DFT results

Compound & Space group & Theory & Phonon contribution to the Helmholtz free energy (T = 50 K) [meV atom⁻¹] & Phonon contribution to the Helmholtz free energy (T = 100 K) [meV atom⁻¹] & Phonon contribution to the Helmholtz free energy (T = 200 K) [meV atom⁻¹] & Phonon contribution to the Helmholtz free energy (T = 298 K) [meV atom⁻¹] & Phonon contribution to the Helmholtz free energy (T = 600 K) [meV atom⁻¹] & Phonon contribution to the Helmholtz free energy (T = 1000 K) [meV atom⁻¹] \\
\hline
SrP$_3$ & C2/m & r2SCAN & 43 & 40 & 25 & 0.0 & -116 & -328 \\
InPO4·2H2O & P21/c & r2SCAN & 161 & 159 & 153 & 141 & 79 & -47 \\
perovskite CoTlF$_3$ & - & r2SCAN+U & 35 & 31 & 12 & -17 & -148 & -381 \\
C$_8$H$_6$O$_6$Pb & P-1 & r2SCAN+rVV10 & 179 & 177 & 171 & 160 & 105 & -8 \\
MnK$_2$S$_2$ & Ibam & r2SCAN+rVV10 & 30 & 25 & 5 & -26 & -165 & -409 \\
SnCdAg$_2$Se$_2$S$_2$ & C2 & r2SCAN+rVV10 & 25 & 17 & -11 & -49 & -211 & -485 \\
Cu3VSe4 & P-43m & r2SCAN & 32 & 28 & 8 & -22 & -157 & -395 \\
RuOCl2 & Immm & r2SCAN+rVV10 & 54 & 52 & 40 & 19 & -82 & -273 \\
rosiaite-type strontium metaantimonate & - & r2SCAN & 70 & 68 & 59 & 43 & -42 & -210 \\
CaGa & Cmcm & r2SCAN & 24 & 20 & -3 & -37 & -186 & -443 \\
Ni3Sn-type InTi$_3$ & - & r2SCAN & 34 & 31 & 15 & -12 & -136 & -360 \\
PbLiP$_3$O$_9$ & P-1 & r2SCAN & 92 & 90 & 80 & 65 & -15 & -171 \\
AuCrTe4 & P2/m & r2SCAN+rVV10 & 21 & 15 & -12 & -50 & -211 & -485 \\
CuMn4AlSe8 & F-43m & r2SCAN & 28 & 24 & 3 & -29 & -171 & -418 \\
Ga$_8$CoY$_2$ & P4/mmm & r2SCAN & 27 & 22 & 1 & -32 & -175 & -424 \\
PbSnTe2 & R-3m & r2SCAN+rVV10 & 11 & 1 & -37 & -86 & -282 & -602 \\